DFT results

[r²SCAN] Ir2Mg2P (space group P4/mbm): nearest neighbours (Ir–P) = 2.29 Å, nearest neighbours (Mg–Ir) = 2.68 Å
[r2SCAN+rVV10] TaBaTlSe4 (space group P21/m): mean Bader charge (Tl) = 0.64 e, mean Bader charge (Ba) = 1.47 e, mean Bader charge (Ta) = 1.79 e, mean Bader charge (Se) = -0.97 e